compound, system, functional, remark, "electronic adsorption energy ΔE_ads, exothermic negative [eV]"
O2 on the clean TiO2-terminated tetragonal SrTiO3(001) surface, "adsorbed without dissociation, 0.83/nm²", rev-vdW-DF2//r2SCAN+rVV10, not checked against measurements; the real surface's reconstruction is left out, -0.18